Simulation summary

Q: What does r²SCAN+U give for KHg2CoO4 (space group I222)?
A: The DOS effective mass md* of the conduction band is 1.0 m₀, the conduction-band effective DOS at room temperature is 2.5e+19 cm^-3, the energy distance to the next-lowest conduction band with the same spin orientation is 0.33 eV, the separation between Ec↑ and Ec↓ is 0.00 eV, the hole effective mass mh* is 1.3 m₀ and the mh* (DOS) is 2.0 m₀.

Q: What does DFT (r2SCAN) give for CoNi5Pt6 (space group Cmmm)?
A: The saturation magnetisation μ_0M_s is 0.68 T and the spin polarization P at the Fermi energy is -62 %.

Task: estimate the DFT (r2SCAN) result for WPt6In (space group P4/mmm).
Answer: modulus of rigidity (G) 86.4 GPa, elastic modulus (E) 232 GPa, lateral contraction ratio ν 0.34, crystal density 19.3 g/cm3, bulk modulus 245 GPa and universal anisotropy index (5G_V/GR + KV/KR − 6) 0.12

Task: estimate the DFT (r2SCAN) result for Ac2AgSbO6 (space group C2/m).
Answer: DOS effective mass md* of the conduction band 0.37 m₀, conduction-band effective DOS at room temperature 5.6e+18 cm^-3, energy distance from the lowest conduction band to the next 2.07 eV, hole effective mass mh* 1.4 m₀, mh* (DOS) 3.2 m₀ and effective density of states for holes at room temperature 1.4e+20 cm^-3

Task: estimate the r²SCAN+rVV10 result for La3InTe6 (space group Cmc21).
Answer: mean Bader atomic volume of lanthanum 23.9 Å3, mean Bader atomic volume of indium 24.9 Å3 and mean Bader atomic volume of tellurium 44.9 Å3

Task: estimate the DFT (r2SCAN) result for MoMn3B4 (space group Pm).
Answer: stiffness coefficient c46 -13.4 GPa

Q: What does r²SCAN+rVV10 give for K2InCl3 (space group Pmmn)?
A: The VB1–VB2 splitting is 0.00 eV.

Q: What does DFT (r2SCAN) give for Pd5S2 (space group C2/c)?
A: The average QTAIM charge of Pd is 0.16 e and the average QTAIM charge of S is -0.41 e.

Task: estimate the r²SCAN+rVV10 shifted to the HSE06 gap result for NaAgHgBr4 (space group Imma).
Answer: theoretical absorption onset relative to the band gap 0.41 eV, optical absorption edge at 10 μm⁻¹ (direct transitions only) 2.99 eV, α_direct at λ = 589 nm 0.15 per μm and ideal solar cell efficiency η (thickness L = 0.5 μm, direct absorption) 13.6 %

Task: estimate the DFT (r2SCAN) result for Zr12AgAl3 (space group P4/mmm).
Answer: ε″ (interband, 3 eV) 15 and ε″ (interband, 5 eV) 6.2

Task: estimate the DFT (r2SCAN) result for Sc3ZrIr4 (space group R-3m).
Answer: dNN(Sc–Ir) 2.78 Å and dNN(Zr–Ir) 2.79 Å

Q: What does DFT (r2SCAN) give for WRuP (space group Pnma)?
A: The real dielectric function ε1(633 nm) is 14 and the imaginary permittivity ε″ at 633 nm is 26.